Calculated properties

Task: estimate the PBEsol result for Pb3CdSe4 (No. 12) (biaxially strained by -2.25% in the (010) plane, cell otherwise fixed) (remark: doubtful).
Answer: average ε_∞ 20.55 and isotropically averaged refractive index n(λ → ∞) 4.533

Q: What does EV93 give for SbScF6 (No. 148)?
A: The average ε_∞ is 2.646, the isotropically averaged refractive index n(λ → ∞) is 1.627 and the optical birefringence (extraordinary minus ordinary) is 0.022.

Task: estimate the r2SCAN+D4 result for Al3PO7 (R3m).
Answer: average ε_∞ 2.775, isotropically averaged refractive index n(λ → ∞) 1.666 and optical birefringence (extraordinary minus ordinary) -0.010

Task: estimate the r2SCAN+D3(BJ) result for SrLaAgSe3 (C2/m).
Answer: average ε_∞ 6.635 and isotropically averaged refractive index n(λ → ∞) 2.576

Q: What does PBEsol give for Sr2AlBiO6 (No. 87) (remark: doubtful)?
A: The average ε_∞ is 5.149 and the isotropically averaged refractive index n(λ → ∞) is 2.269.

Task: estimate the PBEsol result for Al4NP2As (No. 25) (uniaxially strained by +1% along [001]) (remark: doubtful).
Answer: average ε_∞ 9.250 and isotropically averaged refractive index n(λ → ∞) 3.041

Q: What does N12 give for TlInTi2O7 (C2)?
A: The average ε_∞ is 4.912 and the isotropically averaged refractive index n(λ → ∞) is 2.216.

Q: What does LDA give for ordered Ba0.8Sr0.2O (No. 87)?
A: The average ε_∞ is 4.192, the isotropically averaged refractive index n(λ → ∞) is 2.047 and the optical birefringence (extraordinary minus ordinary) is 0.004.

Q: What does BLYP give for Rb2BiSbO4 (C2)?
A: The average ε_∞ is 3.693 and the isotropically averaged refractive index n(λ → ∞) is 1.922.

Task: estimate the r2SCAN result for AuInSe2 (P1).
Answer: average ε_∞ 7.578 and isotropically averaged refractive index n(λ → ∞) 2.753

Task: estimate the PBEsol result for CaInAlCl4F2 (No. 5).
Answer: average ε_∞ 3.019 and isotropically averaged refractive index n(λ → ∞) 1.738

Task: estimate the r2SCAN+D4 result for SrB2SiS6 (P1) (on the lattice of BaB2SiS6).
Answer: average ε_∞ 5.303 and isotropically averaged refractive index n(λ → ∞) 2.303

Q: What does r2SCAN+D3(BJ)-ATM give for AgGaSO5 (No. 15)?
A: The average ε_∞ is 3.340 and the isotropically averaged refractive index n(λ → ∞) is 1.827.

Task: estimate the PBEsol result for BeCd2Te3 (P3m1) (remark: doubtful).
Answer: average ε_∞ 8.482 and isotropically averaged refractive index n(λ → ∞) 2.912

Task: estimate the r2SCAN result for Rb2ZrCl4Br2 (I4/mmm) (on the lattice of Rb2TiCl4Br2).
Answer: average ε_∞ 3.121, isotropically averaged refractive index n(λ → ∞) 1.767 and optical birefringence (extraordinary minus ordinary) 0.053

Task: estimate the PBEsol result for Mg2Zn4Se5Te (No. 143).
Answer: average ε_∞ 6.601, isotropically averaged refractive index n(λ → ∞) 2.569 and optical birefringence (extraordinary minus ordinary) -0.011

Q: What does AM05 give for LiTlS (No. 156) (strained +2.25% in shear between [0001] and [1-100])?
A: The average ε_∞ is 6.474 and the isotropically averaged refractive index n(λ → ∞) is 2.544.

Task: estimate the PBEsol result for K2LiSb (No. 216) (remark: doubtful).
Answer: average ε_∞ 7.616 and isotropically averaged refractive index n(λ → ∞) 2.760

Q: What does LDA give for CdCN2 (R-3m) (+1% biaxial strain in the (0001) plane)?
A: The average ε_∞ is 4.578, the isotropically averaged refractive index n(λ → ∞) is 2.139 and the optical birefringence (extraordinary minus ordinary) is 0.723.

Task: estimate the PBEsol result for Sr2HfS4 (No. 139) (remark: doubtful).
Answer: average ε_∞ 7.446 and isotropically averaged refractive index n(λ → ∞) 2.729

Q: What does PBEsol give for B3P2Sb (No. 44) (remark: doubtful)?
A: The average ε_∞ is 10.48 and the isotropically averaged refractive index n(λ → ∞) is 3.238.

Q: What does r2SCAN give for NaZrPO5 (No. 15)?
A: The average ε_∞ is 3.162 and the isotropically averaged refractive index n(λ → ∞) is 1.778.

Task: estimate the PBEsol result for YInCO (P63mc) (remark: doubtful).
Answer: average ε_∞ 8.312 and isotropically averaged refractive index n(λ → ∞) 2.883

Q: What does PBEsol give for SrCa2PbTeSe3 (No. 6)?
A: The average ε_∞ is 7.453 and the isotropically averaged refractive index n(λ → ∞) is 2.730.

Task: estimate the r2SCAN+D3(BJ) result for CsAgSi2 (No. 131) (remark: doubtful).
Answer: average ε_∞ 5.652 and isotropically averaged refractive index n(λ → ∞) 2.377

Task: estimate the r2SCAN result for Na2CdGeSeS3 (No. 8).
Answer: average ε_∞ 5.131 and isotropically averaged refractive index n(λ → ∞) 2.265

Q: What does r2SCAN+D3(BJ) give for Li2MgZnH6 (No. 146)?
A: The average ε_∞ is 4.376, the isotropically averaged refractive index n(λ → ∞) is 2.092 and the optical birefringence (extraordinary minus ordinary) is 0.030.

Q: What does LDA give for powellite (CaMoO4) (uniaxially strained by +2% along [001])?
A: The average ε_∞ is 3.994, the isotropically averaged refractive index n(λ → ∞) is 1.999 and the optical birefringence (extraordinary minus ordinary) is 0.008.
Measurements on unstrained CaMoO4 (powellite, I41/a) find a refractive index of 1.97 (at 589 nm, anisotropic crystal) and a size of the birefringence of 0.011 (at 589 nm).

Task: estimate the r2SCAN+D3(BJ) result for Ca2SiS4 (No. 40).
Answer: average ε_∞ 4.666 and isotropically averaged refractive index n(λ → ∞) 2.160

Q: What does PBEsol give for MgCdSTe (No. 156) (remark: doubtful)?
A: The average ε_∞ is 6.259 and the isotropically averaged refractive index n(λ → ∞) is 2.502.

Task: estimate the r2SCAN+D3(BJ)-ATM result for ScSb2Se4Br (No. 12).
Answer: average ε_∞ 9.197 and isotropically averaged refractive index n(λ → ∞) 3.033

Task: estimate the EV93 result for LaSCl (No. 62).
Answer: average ε_∞ 5.828 and isotropically averaged refractive index n(λ → ∞) 2.414